| Formula | Space group | System | Theory | Remark | Substitutional energy [eV] |
|---|---|---|---|---|---|
| Hf3TaN4 | Pmm2 | Ti substituting for Hf (site 2 of 3), 1 in 12 | r2SCAN meta-GGA | - | 0.08 |
| tetragonal Ca2PtAuN | P4/mmm, no. 123 | sulfur atom occupying a nitrogen lattice site, 1 out of 8 | HSE06 hybrid DFT | - | -0.95 |
| Sr2Cu2Zn | C2/m | Li substituting for Cu, 1 in 14 | AM05 | doubtful: it includes the strain energy of another functional's geometry | 0.07 |
| trigonal Zr2TiCN2 | P3m1, no. 156 | tantalum atom occupying a zirconium lattice site (next to 3 C and 3 N), 1 out of 8 | HSE06 hybrid DFT | doubtful: it includes the strain energy of another functional's geometry | 1.06 |
| hexagonal NbCu2 | P6/mmm, no. 191 | molybdenum atom occupying a niobium lattice site, 1 out of 12 | rMS-RPBEl | doubtful: it includes the strain energy of another functional's geometry | 0.94 |
| hexagonal MoN | P6_3/mmc, no. 194 | arsenic atom occupying a molybdenum lattice site (site 1 of 2), 1 out of 16 | r2SCAN meta-GGA | - | 3.57 |
| rhombohedral Al6C3N2 | R-3m, no. 166 | tellurium atom occupying a nitrogen lattice site, 1 out of 8 | MACE-MPA-0 (machine-learned potential) | - | 5.06 |
| rhombohedral Ti3Ni4 | R-3, no. 148 | lead atom occupying a titanium lattice site, 1 out of 12 | BEEF-vdW | doubtful: it includes the strain energy of another functional's geometry | 1.51 |